Simulation summary

compound	space group	method	remark	result
NbAu3SeS3	R3m	PW91	-	harmonic mean of the directional hole effective masses 0.506 mₑ
HgCd3SeS3	Pm	r2SCAN	-	harmonic mean of the directional hole effective masses 0.271 mₑ
ZnMgSiS4	Imma	r2SCAN	-	harmonic mean of the directional hole effective masses 1.091 mₑ; maximum phonon frequency at Γ (simulation cell) 432.3 cm⁻¹
AlIn2ScN4	Cm	PBEsol	doubtful	harmonic mean of the directional hole effective masses 1.198 mₑ